{"formula": "Ni4CoMn3", "sg": "P4/mmm", "xc": "r2SCAN+SOC", "calculated band gap [eV]": 0.00}